Computed values

hybrid DFT (HSE06) predicts that YRuP (P6̄2m, hexagonal) has an electronic density of states near the Fermi level (within about 0.4 eV) of 0.215 states/eV per atom.

LAK predicts that the In_Sc (q = 0) defect (site 2 of 3) in Y₂Sc₃InN₆ (Pm, monoclinic) (periodic cell with 24 atoms) has a calculated largest spacing between adjacent energy levels near the Fermi level of 1.389 eV and a calculated HOMO-LUMO energy gap ΔEHL of 1.389 eV.

DFT (PBEsol) gives the (1 1 0) face of Ta₂MoPd (P4/mmm, tetragonal) (11.4-Å-thick slab) an electron work function of 4.68 eV.

DFT (PBEsol) predicts that the Nb_Zr (q = 0) defect in ZrNb₂N₃ (R32, rhombohedral) (periodic cell with 48 atoms) has an electronic density of states near the Fermi level (within about 0.4 eV) of 0.324 states/eV per atom.

PET-OMAD-S (machine-learned potential) gives MgPd₂In (P4/mmm, tetragonal) (remark: doubtful: the cell and its end members may not have kept one structure) a mixing energy relative to Pd₃In and Mg₃In in the Pm3̄m structure of -327.5 meV atom⁻¹.

DFT (r2SCAN) predicts that the Ba_K defect (next to 6 Cl) in K₅AuCl₄ (C2/m, monoclinic) (1 out of 25) has a calculated largest spacing between adjacent energy levels near the Fermi level of 3.553 eV and a calculated HOMO-LUMO energy gap ΔEHL of 0.000 eV.

hybrid DFT (HSE06) predicts that the (112̄0) face of Hf₄SnC₂Se (P6̄m2, hexagonal) (8.4-Å-thick slab) has an electron work function of 3.69 eV.

DFT (r2SCAN) predicts that the Si_P defect in trigonal bismuth phosphate (1 out of 6) has a substitution energy E_sub of 1.47 eV.

DFT (r2SCAN) predicts that Hf2Ag5Au3 (Amm2) has a formation energy per atom of -0.11 eV/atom.

DFT (r2SCAN) predicts that the Znᵢ (q = 0) defect in Mg₁₄ZnGa (P6̄m2, hexagonal) (periodic cell with 48 atoms) has an electronic density of states near the Fermi level (within about 0.4 eV) of 0.358 states/eV per atom.

r2SCAN+D3(BJ) predicts that TiMoSe₄ (Cm, monoclinic) has a calculated band gap of 0.00 eV.

DFT (r2SCAN) gives a neutral Bi vacancy in Ba3Bi4O12 (Im-3) (38-atom cell, from the pure elements) (remark: doubtful) an E_f of 7.04 eV.